Simulation summary

We ran r2SCAN+rVV10 on TaF5 (Pnma) and found that its calculated minimum direct energy gap is 6.43 eV and its calculated band gap including spin-orbit coupling is 6.36 eV.
We ran HSE06 on Fe2CdI2Br6 (P-3) and found that its calculated minimum direct energy gap is 2.00 eV and its calculated band gap including spin-orbit coupling is 1.93 eV.
When Cs3Sc2NpS6 (C2/m) is calculated with HSE06, the calculated minimum direct energy gap is 1.60 eV.
We ran HSE06 on Rb2Mn2InCl7 (I4/mmm) and found that its calculated minimum direct energy gap is 5.18 eV.